DFT results

crystal & symmetry & method & nearest neighbours (Y–Ru) [Å] & nearest neighbours (Y–Pd) [Å] \\
\hline
Y6Ru5Pd & Immm & DFT-r2SCAN & 2.91 & 2.98 \\